O_i in a-InGaZnO4 (quench rate 3 K/ps) (at a site where it rests at charge 0 as a peroxide ion, with O bonded to Ga at 2.04 Å, Zn at 2.13 Å, In at 2.27 Å, and O bonded to In at 2.16 Å, In at 2.20 Å, Fermi level at the conduction band minimum, against ½O2) was studied in HISS (remark: a learned potential made the glass; not checked against measurements, and a related check on crystals missed; one site in one model), where its formation energy (charge -2) equals -1.85 eV.

Within harmonic transition-state theory on rev-vdW-DF2, the step in which adsorbed CCHCHCCCHO and adsorbed O react to give adsorbed CCHCHCCCO and adsorbed OH on Mo(111) (remark: this method missed its lab check on barriers) is found to have a log10 of the forward rate constant in s⁻¹ (200 °C, per site at unit coverages) of 0.3, a log10 of the forward rate constant in s⁻¹ (300 °C, per site at unit coverages) of 2.6, a log10 of the forward rate constant in s⁻¹ (400 °C, per site at unit coverages) of 4.2 and a log10 of the backward rate constant in s⁻¹ (300 °C, per site at unit coverages) of 5.0.

gaseous SnCl(OH)2 (name: chlorodihydroxotin) was studied in ωB97M-V//ωB97X-D3(BJ), where its Sn 5s share of the extra electron's orbital in the relaxed anion equals 33 %, its Sn 5p share of the extra electron's orbital in the relaxed anion equals 26 %, its O 2p share of the extra electron's orbital in the relaxed anion equals 22 %, its Cl 3p share of the extra electron's orbital in the relaxed anion equals 13 % and its root-mean-square radius of the extra electron's orbital in the relaxed anion equals 2.0 Å.

An O atom (bonded to 1 Ga and 3 Zn; 3.32 Å from the defect) at an O vacancy (charge 0; the missing O was bonded to 1 Ga and 2 Zn; nearest metals Zn at 1.3 Å, Ga at 1.8 Å, Zn at 2.8 Å, Ga at 3.0 Å and Zn at 3.1 Å) in gallium zinc oxide (amorphous, 2 Ga per 1 Zn) was studied in LAK on r²SCAN geometries (remark: such values missed their lab check; a learned potential made the glass; includes a lasting rearrangement of the glass), where its quadrupole coupling C_Q of ¹⁷O equals 1.39 MHz.

Within r²SCAN, the Pt-H pair (Pt_{Si}–H_{i}) in Si (net charge +1 e) (remark: such values missed their lab check; one k-point can split like atoms by about 0.3 eV; the frozen core may make Si's shifts 10 to 20% too large) is found to have an initial-state Si 2p binding-energy shift from the perfect crystal (mean over 2 atoms 3.9 Å from the defect's centre) of 0.32 eV, an initial-state Si 2p binding-energy shift from the perfect crystal (one atom 4.1 Å from the defect's centre) of 0.20 eV and an initial-state Si 2p binding-energy shift from the perfect crystal (mean over 2 atoms 4.4 Å from the defect's centre) of 0.27 eV.

surface decomposition of Ru(C2H5)* to Ru* + C2H5* over Ru(0001) was studied in harmonic transition-state theory on r²SCAN+rVV10//rev-vdW-DF2 (remark: the same calculation in rev-vdW-DF2 missed its lab check on barriers), where its log10 of the forward rate constant in s⁻¹ (200 °C) equals 7.0, its log10 of the forward rate constant in s⁻¹ (300 °C) equals 7.9, its log10 of the forward rate constant in s⁻¹ (400 °C) equals 8.5 and its log10 of the backward rate constant in s⁻¹ (300 °C, per site at unit coverages) equals 9.0.

Ta(NH)Cl3* → TaNCl3* + H* on the N-terminated ε-TaN(10-11) surface was studied in RPBE//rev-vdW-DF2, where its activation barrier from the adsorbed reactant equals 1.12 eV.

Within r²SCAN on r²SCAN+rVV10 geometries, a Ga atom (bonded to 3 C, and to O of the surface) of intact adsorbed GaMe3 on amorphous Al2O3 with 7.2 OH groups/nm² (at a coverage of 0.90/nm²) (remark: one small patch, and a learned potential made the glass; the surface is metastable, as it has a lower form; a bond of the surface opens) is found to have a Bader charge of Ga (ground state) of 1.37 e, a Bader charge of Ga (with the core hole, counting its charge) of 1.65 e and an adsorbate's gain of Bader electrons with the core hole (which overstates the charge transfer) of 0.13.

The Ti_Al–S_Al pair (with S off-center) in cubic Al (Fm-3m, no. 225) (2.47 Å pair in a 108-site cell, parent sites 2.82 Å apart, 2 host atoms common to both first shells, S–Al coordination number 3) was studied in r²SCAN, where its shortest S-Al distance equals 2.50 Å and its displacement of S off the lattice site equals 0.56 Å.

single Re adatom on freestanding single-layer h-BN with an N-centred tetravacancy (central N and its three neighbours removed) (as adsorbed, periodic sheet model with 68 atoms) was studied in r²SCAN+rVV10, where its highest filled level relative to the vacuum (on the atom's side) equals -5.85 eV and its lowest empty level relative to the vacuum (on the atom's side) equals -5.38 eV.

Within r²SCAN+rVV10, a free-standing HfO2 slab (parent phase: antipolar orthorhombic Pbca, orientation: (001), cation layers: 6) (Miller indices referred to a 10.0 × 5.2 × 5.0 Å cell, under -3% biaxial strain, clean surfaces) (remark: not checked against measurements) is found to have a spacing between cation layers 1 and 2 (counted from the surface, mean of both faces) of 2.550 Å, a spacing between cation layers 2 and 3 (counted from the surface, mean of both faces) of 2.582 Å and a spacing between cation layers 3 and 4 (counted from the surface, mean of both faces) of 2.577 Å.

Within r²SCAN, the Ge-H pair (Ge_{Si}–H_{i}) in α-quartz SiO2 (net charge +1 e) is found to have a Bader charge of Si (mean over 2 atoms 3.8 Å from the defect's centre) of 3.25 e and a Bader charge of Si (one atom 3.9 Å from the defect's centre) of 3.25 e.

Within r²SCAN+rVV10, bis(ethylcyclopentadienyl)ruthenium adsorbed on a full inhibitor layer of hexafluoroacetylacetone (enol) (bound by Hhfac → C5HO2F6* + ½ H2; 2.7 per nm²) on bare Cu(111) (1.48 nm² cell) (remark: not checked against measurements; the inhibitors move aside, over an unknown barrier) is found to have a molecular adsorption energy (negative if bound) of -0.70 eV.

PdBi (P63/mmc) ((0001) top surface, current in that plane and perpendicular to [11-20], single crystal with fully diffuse surfaces) was studied in r²SCAN + a Boltzmann size-effect model (remark: not checked against measurements; its bulk resistivity comes from a calculation that missed its lab check), where its square-wire resistivity at 295 K (5 nm wide) equals 31.8 μΩ cm, its square-wire resistivity at 295 K (10 nm wide) equals 21.1 μΩ cm and its square-wire resistivity at 295 K (20 nm wide) equals 15.6 μΩ cm.

Within CCSD(T)//ωB97X-D3(BJ), the gas-phase DI channel e⁻ + ZrHF3 → 2e⁻ + ZrHF2⁺ + F (remark: not checked against measurements) is found to have a thermochemical threshold energy at 0 K of 14.60 eV.

Within transition-state theory on rev-vdW-DF2//r²SCAN+rVV10, tetrakis(dimethylamido)hafnium adsorbed on a full inhibitor layer of trichloro(propyl)silane (bound by Si(nPr)Cl3 → SiC3H7* + 3 Cl*; 1.3 per nm²), less one molecule per cell, on clean (110) facet of W (surface cell area 1.48 nm²) (remark: not checked against measurements; the inhibitors move aside, over an unknown barrier; with estimated vibrations) is found to have a Arrhenius activation energy of molecular desorption (250 °C) of 3.37 eV, a log10 of the rate constant of molecular desorption in s⁻¹ (150 °C) of -16.5, a log10 of the rate constant of molecular desorption in s⁻¹ (250 °C) of -8.8 and a log10 of the rate constant of molecular desorption in s⁻¹ (350 °C) of -3.6.